First-principles data

Formula, Method, Remark, Density [g/cm³], Young's modulus [GPa], Mean coordination of the cations, Mean bond length [Å], Formation energy [eV/atom]
amorphous silicon aluminum yttrium oxynitride (Si0.5Al0.25Y0.25O1.384N0.244), r2SCAN+rVV10, a learned potential made the glass, 3.390, 110, 4.71, 1.928, -2.95